Calculated properties

1. CaGeP2 (I-42d): PET-OMAD-S (machine-learned potential) volume 22.4 Å³/atom